Compound & Symmetry & System & Theory & Result \\
\hline
cubic K3Bi & Fm-3m, No. 225 & uniaxial strain ∥ [110]: +2%, transverse dimensions constant & DFT (r2SCAN) & mean NN distance 3.725 Å; shortest Bi–neighbor distance in the first coordination shell 3.722 Å; maximum first-shell Bi–neighbour separation r_max 3.782 Å \\
FeNbO4 (iron niobium oxide) & Cmmm, No. 65 & in the ferromagnetic phase & WC & formation energy -2.05 eV per atom \\
Hf3Nb3C4 (hafnium niobium carbide) & P3m1, No. 156 & - & DFT-PBEsol & volume per atom 13.8 Å^3/atom \\
TiNbN2 & P4/mmm & - & SevenNet-l3i5 (machine-learned potential) & formation energy -1.34 eV per atom \\
Co3NiSi8 (cobalt nickel silicide) & R-3m, No. 166 & biaxially strained by +2% in the (10-10) plane & DFT-PBE & volume per atom 13.2 Å^3/atom \\
MgZn2O3 (magnesium zinc oxide) & P63mc, No. 186 & - & DFT-PBEsol & density ρ 4.738 g cm⁻³; mean NN distance 1.973 Å; unit cell dimension a 3.256 Å; lattice constant c 15.50 Å; d_min(Zn–any atom) 1.976 Å \\
NbMoTe4 (niobium molybdenum telluride) & - & two-dimensional crystal & DFT-PBE & formation energy -0.34 eV per atom \\
ordered Sc0.5Al0.5N & P4/mmm, No. 123 & under an applied pressure of 6 GPa & DFT (LDA) & volume per atom 9.4 Å^3/atom \\